Calculated properties

When CH$_3$CH(CH$_2$)CH$_3$ adsorbed on Al/Ir-terminated IrAl(110) (1.02 nm² cell) is calculated with rev-vdW-DF2 (remark: not checked against measurements; the surface itself rearranges; a forced packing, past saturation), the mean formation energy per adsorbate (6.8 per nm², against CH4(g) and H2(g)) is 3.54 eV.